compound & symmetry & case & method & result \\
\hline
W3ReS4Se4 & P3m1 & at 4 GPa & DFT-PBEsol & density of states within about 0.4 eV of the Fermi level 0.224 states/eV per atom \\
Cu3VO4 (copper(I) vanadate) & I-42m & at 2 GPa & DFT-PBE & change in volume -1.627 % \\
Li2BiSbS4 & Pmma & at 0.5 GPa & vdW-DF-cx & calculated band gap 0.00 eV \\
Hf2Nb3CN4 & Cm & - & PET-MAD-S 1.6 (machine-learned potential) & bulk modulus 241 GPa \\